DFT results

Ti₂N [P4₂/mnm], vacancy-mediated migration of K, on Ti's site, paired with a vacancy of Ti by PBEsol on r²SCAN geometries (remark: not checked against measurements; the host rearranges differently round the pair and the lone vacancy) => impurity–vacancy binding energy (positive if attractive) 1.62 eV
reaction Hf(N(CH3)2)3(Cp)* + H* → Hf(N(CH3)2)3* + CpH* on Si-terminated HfSi(210) (axes b < c < a) by harmonic transition-state theory on optB88-vdW//rev-vdW-DF2 (remark: the same calculation in rev-vdW-DF2 missed its lab check on barriers; the path may rise further; only an estimate, as no saddle converged) => log10 of the forward rate constant in site⁻¹ s⁻¹ at 200 °C and unit coverages 6.3, log10 of the forward rate constant in site⁻¹ s⁻¹ at 300 °C and unit coverages 7.4, log10 of the forward rate constant in site⁻¹ s⁻¹ at 400 °C and unit coverages 8.1, lg(k_rev/s⁻¹) at 300 °C, site-normalised, unit coverages 1.4
clean GaAs(111)A-2×2, reaction H2O(g) → OH* + H* (dissociative adsorption; OH goes to the Ga atom and H to the As atom) at two bonded surface atoms (bare Ga and bare As), 1.66 nm² cell by HSE06-D3(BJ)//r²SCAN+rVV10 (remark: not checked against measurements) => energy of adsorption before reaction, with negative values for bound states -0.47 eV, reaction energy with the separated reactants as the zero of energy, to the product -0.14 eV
α-cristobalite SiO2(101) with 4.9 single silanols per nm², band of the Si-O stretch of OH bonded to Si (one mode per cell) at the reacting site after the step Zr-O-H* + Hf(NMe2)4 → Zr-O-Hf(NMe2)3* + HNMe2 (earlier: ZrCl4 binds at O-H and loses Cl as HCl, then H2O replaces the grafted group's Cl with OH, releasing HCl (three times)), 1.6 nm² cell by rev-vdW-DF2 (remark: not checked against measurements; the product may have lower forms) => out-of-plane IR intensity per cell 5.2 km/mol
ferroelectric orthorhombic HfO₂, substitutional Si on the Hf site next to substitutional Mg on the Hf site (Si_Hf–Mg_Hf), charge -1, spin 1/2, about C1 symmetry, nucleus: Hf with 7 O at 2.05 to 2.32 Å, 3.45 Å from the atom with the most spin by DD-PBE0 on HSE06 geometries (remark: this charge is never the stable one; the electron may be partly the host's own) => N↑ − N↓ in the atom's Voronoi cell -0.001 electrons
F-43m GaP containing 3.9×10²⁰ cm⁻³ of Ge_P defects (1.56% of P sites), periodic array of neutral dopants, at the undoped r2SCAN lattice, no spin-orbit coupling by r2SCAN (remark: not checked against measurements) => Bloch character of the unfolded band at the Fermi energy 70 %, relative Ge weight in the band's Fermi-surface states 9.9 %, projection of the pristine host band onto the atom the dopant replaces, at the Fermi surface 1.1 %
3C-SiC [F-43m], Mg on Si's site, 3C polytype, charge -1, spin 1/2, about C3v symmetry, nucleus: Mg with 4 C at 2.06 to 2.20 Å, part of the defect, 2.2 Å from the atom with the most spin by DD-PBE0 on HSE06 geometries (remark: the isotropic part lacks core polarization) => isotropic HFCC of magnesium-25 6.16 MHz, ²⁵Mg axial hyperfine parameter b (A∥ = a + 2b) -3.14 MHz
O_i point defect near the interface of a-HfO₂ on a-Al₂O₃, 0.9 Å into the amorphous HfO2 from interface 1, bonded to 1 Hf + 1 O at charge +2, bonded to 2 Al + 1 Hf at charge -2 by HSE06 (remark: one site in one model; includes a wider rearrangement of the stack; not converged with the cell's size; this method missed its lab check) => U_eff (q = +1) 0.63 eV
reaction Ni(CH2CHCH2)(Cp)* → Ni(CH2CHCH2)* + (Cp)* on Al/Ni-terminated NiAl(110) precovered with 2.1 CH3CH(CH2)CH3 per nm², 0.94 nm² cell by harmonic transition-state theory on r²SCAN+rVV10//rev-vdW-DF2 (remark: the same calculation in rev-vdW-DF2 missed its lab check on clean surfaces' barriers; DFT didn't follow the whole path; may be too fast, as any rise to the separated fragments isn't counted) => log10 of the forward rate constant in s⁻¹ at 200 °C 3.0, log10 of the forward rate constant in s⁻¹ at 300 °C 4.6, log10 of the forward rate constant in s⁻¹ at 400 °C 5.8, log10 of the reactive sticking coefficient at 300 °C, neglecting site blocking by the layer -5.5
O vacancy in the near-interface region of SiO₂ on polar-face 4H-SiC, 3.5 Å into the amorphous SiO2 from interface 1, the Si face, (0001), of 4H-SiC against SiO2, total charge 0, reaction: Si-Si + HF → Si-F + H-Si by r²SCAN+rVV10 + transition-state theory with a kT/h prefactor (remark: one path at one site in one model; only one step of a longer route, starting from an intermediate; not checked against measurements) => log10 of the zero-point-energy-corrected forward reaction frequency in Hz (s⁻¹) at 125 °C 5.6, log10 of the zero-point-energy-corrected forward reaction frequency in Hz (s⁻¹) at 400 °C 8.8, decadic logarithm of the ZPVE-corrected rate constant of the reverse reaction in s⁻¹ at 125 °C -26.4, decadic logarithm of the ZPVE-corrected rate constant of the reverse reaction in s⁻¹ at 400 °C -10.1
Hf₂Si₂O₅N₂ with an amorphous structure, one H2O molecule, at one cell's bottleneck, in a ring of 3 Hf, 2 Si, 1 N and 4 O atoms, centred 1.84 Å from the nearest atom of the undisturbed glass, closest contact H to O 1.45 Å, at the transition state by r²SCAN+rVV10 (remark: a learned potential made the glass; for the intact gas, which may also react with the glass) => 7th highest harmonic vibrational wavenumber of the guest in the rigid glass 460 1/cm, 8th highest harmonic vibrational wavenumber of the guest in the rigid glass 360 1/cm
dissociation of adsorbed SiH(CH₃)₃ into adsorbed Si(CH₃)₃ and H on Mo(110) with 2.3 preadsorbed Cp ligands per nm², 1.75 nm² cell by rev-vdW-DF2 => d_TS(Si-H), breaking bond 1.61 Å, ν‡ (magnitude of the imaginary frequency, fixed slab) 90 1/cm, transition-state net Bader charge of the adsorbate -0.15 e, ZPE correction to E_a,fwd -0.01 eV